Within r2SCAN, an O atom (neighbours In at 2.07 Å (which has 3 O), Zn at 2.08 Å (4 O), Zn at 2.12 Å (4 O), In at 2.22 Å (6 O); 3.11 Å from the defect) at an O vacancy (charge +1; the missing O was bonded to 1 In and 3 Zn; nearest metals In at 1.6 Å, Zn at 2.0 Å, Zn at 2.2 Å, Zn at 2.6 Å and Zn at 3.0 Å) in amorphous InGaZnO_x (In/Ga/Zn molar ratio 5/1/6) (remark: a learned potential made the glass; this form is never the stable one in HSE06) is found to have an atomic s spin population ρs in the PAW sphere of 0.005 electrons and a spin-up minus spin-down p occupancy of the atom's PAW sphere of 0.084 electrons. An In atom (neighbours O at 2.03, 2.07, 2.10, 2.22 and 2.35 Å; H at 2.42 Å; nearest metal Zn at 3.18 Å; 2.42 Å from the defect) at interstitial H (charge 0; as H on metal; nearest metals Zn at 1.6 Å, Zn at 1.9 Å, In at 2.4 Å, Zn at 3.1 Å and Zn at 3.2 Å) in a-In-Zn-O (cation ratio In:Zn = 1:1) was studied in LAK on r2SCAN geometries (remark: a learned potential made the glass; the structure isn't a minimum in HSE06; this form is never the stable one in HSE06), where its atomic s spin population ρs in the PAW sphere equals -0.003 electrons, its spin-up minus spin-down p occupancy of the atom's PAW sphere equals -0.003 electrons and its d-projected spin population within the atomic PAW sphere equals 0.002 electrons. An O atom (neighbours Ga at 1.90 Å (which has 4 O), Ga at 1.91 Å (3 O), Zn at 2.07 Å (3 O), Zn at 2.20 Å (4 O); 2.7 Å from the defect) at an O vacancy holding one H (charge 0; as H on metal; the missing O was bonded to 1 In, 1 Ga and 2 Zn; nearest metals Zn at 1.7 Å, Zn at 1.9 Å, Ga at 2.2 Å, In at 2.4 Å and Ga at 3.5 Å) in amorphous InGaZnO_x (In/Ga/Zn molar ratio 1/4/1) was studied in r2SCAN (remark: a learned potential made the glass; this form is never the stable one in HSE06), where its atomic s spin population ρs in the PAW sphere equals 0.009 electrons and its spin-up minus spin-down p occupancy of the atom's PAW sphere equals 0.054 electrons. An In atom (neighbours O at 2.06, 2.11, 2.12, 2.14 and 2.18 Å; nearest metal Zn at 3.00 Å; 4.64 Å from the defect) at an O vacancy (charge +1; the missing O was bonded to 3 In and 1 Zn; nearest metals In at 2.0 Å, Zn at 2.1 Å, In at 2.2 Å, In at 2.6 Å and Zn at 3.6 Å) in amorphous In-Ga-Zn oxide (In:Ga:Zn = 2:1:2) was studied in LAK on r2SCAN geometries (remark: a learned potential made the glass; this form is never the stable one in HSE06), where its atomic s spin population ρs in the PAW sphere equals 0.003 electrons, its spin-up minus spin-down p occupancy of the atom's PAW sphere equals 0.004 electrons and its d-projected spin population within the atomic PAW sphere equals 0.001 electrons. An H atom (neighbours Zn at 1.81 Å (which has 5 O), Zn at 1.83 Å (4 O); nearest O at 2.18 and 2.52 Å) with the most spin in its sphere at interstitial H (charge 0; as H on metal; nearest metals Zn at 1.8 Å, Zn at 1.8 Å, Ga at 2.9 Å, Ga at 2.9 Å and Zn at 3.2 Å) in amorphous InGaZnO_x (In/Ga/Zn molar ratio 1/3/6) was studied in LAK on r2SCAN geometries (remark: a learned potential made the glass; the structure isn't a minimum in HSE06; this form is never the stable one in HSE06), where its atomic s spin population ρs in the PAW sphere equals 0.210 electrons. Within LAK on r2SCAN geometries, a Zn atom (neighbours O at 1.90, 1.90 and 2.02 Å; nearest metal Zn at 3.00 Å; 1.75 Å from the defect) at an O vacancy (charge +1; the missing O was bonded to 2 In, 1 Ga and 1 Zn; nearest metals Zn at 1.8 Å, In at 2.0 Å, Ga at 2.1 Å, In at 3.1 Å and Ga at 3.6 Å) in amorphous InGaZnO4 (cooled at 3 K/ps) (remark: a learned potential made the glass; it may ionize in a larger cell; this form is never the stable one in HSE06) is found to have an atomic s spin population ρs in the PAW sphere of 0.018 electrons, a spin-up minus spin-down p occupancy of the atom's PAW sphere of 0.030 electrons and a d-projected spin population within the atomic PAW sphere of 0.023 electrons. Within LAK on r2SCAN geometries, an O atom (neighbours In at 2.05 Å (which has 5 O), In at 2.20 Å (5 O), In at 2.23 Å (6 O); 2.36 Å from the defect) at an O vacancy (charge +1; the missing O was bonded to 3 In; nearest metals In at 1.9 Å, In at 2.0 Å, In at 2.1 Å, In at 3.5 Å and In at 3.8 Å) in amorphous In-Zn oxide (In:Zn = 5:1) (remark: a learned potential made the glass; it may ionize in a larger cell; this form is never the stable one in HSE06) is found to have an atomic s spin population ρs in the PAW sphere of 0.006 electrons and a spin-up minus spin-down p occupancy of the atom's PAW sphere of 0.038 electrons. Within r2SCAN, an O atom (neighbours Ga at 1.87 Å (which has 4 O), Ga at 1.88 Å (3 O), In at 2.15 Å (5 O); 3.97 Å from the defect) at an O vacancy holding one H (charge 0; as H on metal; the missing O was bonded to 3 In and 1 Ga; nearest metals In at 2.1 Å, In at 2.4 Å, Ga at 2.6 Å, In at 3.0 Å and In at 3.0 Å) in amorphous In-Ga-Zn oxide (In:Ga:Zn = 4:1:1) (remark: a learned potential made the glass; this form is never the stable one in HSE06) is found to have an atomic s spin population ρs in the PAW sphere of 0.005 electrons and a spin-up minus spin-down p occupancy of the atom's PAW sphere of 0.054 electrons. An In atom (neighbours O at 2.07, 2.11, 2.13, 2.16 and 2.20 Å; nearest metal Zn at 2.97 Å; 4.69 Å from the defect) at an O vacancy (charge +1; the missing O was bonded to 2 Ga and 1 Zn; nearest metals Zn at 1.8 Å, Ga at 1.8 Å, Ga at 2.9 Å, Ga at 3.2 Å and Ga at 3.2 Å) in amorphous InGaZnO_x (In/Ga/Zn molar ratio 1/2/1) was studied in HSE06 on r2SCAN geometries (remark: a learned potential made the glass; this form is never the stable one in HSE06), where its atomic s spin population ρs in the PAW sphere equals 0.002 electrons, its spin-up minus spin-down p occupancy of the atom's PAW sphere equals 0.002 electrons and its d-projected spin population within the atomic PAW sphere equals 0.001 electrons. An In atom (neighbours O at 2.05, 2.13, 2.17 and 2.18 Å; H at 1.84 Å; nearest metal Zn at 3.05 Å; 1.84 Å from the defect) at an O vacancy holding one H (charge 0; as H on metal; the missing O was bonded to 3 In; nearest metals In at 2.0 Å, In at 2.2 Å, In at 2.4 Å, Zn at 3.4 Å and Zn at 3.5 Å) in amorphous InGaZnO_x (In/Ga/Zn molar ratio 3/1/2) was studied in r2SCAN (remark: a learned potential made the glass; it may ionize in a larger cell; this form is never the stable one in HSE06), where its atomic s spin population ρs in the PAW sphere equals 0.025 electrons, its spin-up minus spin-down p occupancy of the atom's PAW sphere equals 0.027 electrons and its d-projected spin population within the atomic PAW sphere equals 0.003 electrons. An In atom (neighbours O at 2.08, 2.09, 2.10, 2.12 and 2.22 Å; nearest metal Ga at 2.88 Å; 2.6 Å from the defect) at an O vacancy (charge +1; the missing O was bonded to 3 In and 1 Ga; nearest metals Ga at 1.8 Å, In at 2.3 Å, In at 2.6 Å, In at 2.7 Å and Ga at 3.6 Å) in a-In-Ga-O (cation ratio In:Ga = 1:1) was studied in LAK on r2SCAN geometries (remark: a learned potential made the glass; this form is never the stable one in HSE06), where its atomic s spin population ρs in the PAW sphere equals 0.001 electrons, its spin-up minus spin-down p occupancy of the atom's PAW sphere equals -0.001 electrons and its d-projected spin population within the atomic PAW sphere equals 0.001 electrons. An In atom (neighbours O at 2.11, 2.16, 2.25, 2.26, 2.35 and 2.36 Å; nearest metal In at 3.04 Å; 4.06 Å from the defect) at an O vacancy (charge +1; the missing O was bonded to 3 In; nearest metals In at 2.1 Å, In at 2.1 Å, In at 2.1 Å, Ga at 3.5 Å and In at 3.8 Å) in amorphous InGaZnO_x (In/Ga/Zn molar ratio 3/1/1) was studied in HSE06 on r2SCAN geometries (remark: a learned potential made the glass; this form is never the stable one in HSE06), where its atomic s spin population ρs in the PAW sphere equals 0.003 electrons, its spin-up minus spin-down p occupancy of the atom's PAW sphere equals 0.001 electrons and its d-projected spin population within the atomic PAW sphere equals 0.000 electrons. A Ga atom (neighbours O at 1.81, 1.84 and 1.86 Å; nearest metal Zn at 2.86 Å; 3.67 Å from the defect) with the most spin in its sphere at an O vacancy holding one H (charge 0; as H on metal; the missing O was bonded to 1 In and 3 Zn; nearest metals Zn at 1.9 Å, Zn at 2.2 Å, In at 2.2 Å, Zn at 2.4 Å and Zn at 3.2 Å) in amorphous InGaZnO_x (In/Ga/Zn molar ratio 2/1/3) was studied in LAK on r2SCAN geometries (remark: a learned potential made the glass; it may ionize in a larger cell; this form is never the stable one in HSE06), where its atomic s spin population ρs in the PAW sphere equals 0.084 electrons, its spin-up minus spin-down p occupancy of the atom's PAW sphere equals 0.093 electrons and its d-projected spin population within the atomic PAW sphere equals 0.015 electrons. Within HSE06 on r2SCAN geometries, an H atom (neighbours Zn at 1.72 Å (which has 4 O), Zn at 2.02 Å (4 O), Zn at 2.02 Å (4 O); nearest O at 2.13 and 2.39 Å) with the most spin in its sphere at interstitial H (charge 0; as H on metal; nearest metals Zn at 1.7 Å, Zn at 2.0 Å, Zn at 2.0 Å, Zn at 2.7 Å and Zn at 3.1 Å) in amorphous In-Zn oxide (In:Zn = 1:3) (remark: a learned potential made the glass; the structure isn't a minimum in HSE06; this form is never the stable one in HSE06) is found to have an atomic s spin population ρs in the PAW sphere of 0.218 electrons. An O atom (neighbours Ga at 1.78 Å (which has 3 O), Zn at 1.96 Å (5 O), Zn at 2.03 Å (4 O); 3.0 Å from the defect) at an O vacancy (charge +1; the missing O was bonded to 1 In and 3 Ga; nearest metals Ga at 1.6 Å, Ga at 1.8 Å, Ga at 2.3 Å, In at 2.4 Å and Ga at 3.2 Å) in amorphous InGaZnO_x (In/Ga/Zn molar ratio 1/3/2) was studied in HSE06 on r2SCAN geometries (remark: a learned potential made the glass; this form is never the stable one in HSE06), where its atomic s spin population ρs in the PAW sphere equals 0.004 electrons and its spin-up minus spin-down p occupancy of the atom's PAW sphere equals 0.091 electrons. An In atom (neighbours O at 2.07, 2.10, 2.13, 2.14 and 2.36 Å; nearest metal Ga at 3.13 Å; 4.28 Å from the defect) at an O vacancy (charge +1; the missing O was bonded to 1 In, 1 Ga and 2 Zn; nearest metals Zn at 1.8 Å, In at 2.0 Å, Zn at 2.3 Å, Ga at 2.5 Å and Zn at 3.2 Å) in amorphous InGaZnO_x (In/Ga/Zn molar ratio 1/1/2) was studied in r2SCAN (remark: a learned potential made the glass; it may ionize in a larger cell; this form is never the stable one in HSE06), where its atomic s spin population ρs in the PAW sphere equals 0.003 electrons, its spin-up minus spin-down p occupancy of the atom's PAW sphere equals 0.000 electrons and its d-projected spin population within the atomic PAW sphere equals 0.000 electrons.